Simulation summary

Within RPBE ΔSCF on r2SCAN+rVV10 geometries, a surface Co atom (bonded to H and 9 Co; level with the adsorbate-free surface's top heavy atom; one of 3 alike) beside reacted HI (split into I (on Co) and H (on Co)) on clean Co(0001) (θ = 1.19 nm⁻²) (remark: its lab check passed, but had no case like this; its calibration, in a metal, may not carry over; other products may be lower; about the mean of a spin-split line) is found to have a BE(Co 2p3/2) relative to the Fermi edge with single-line experimental calibration of 778.16 eV.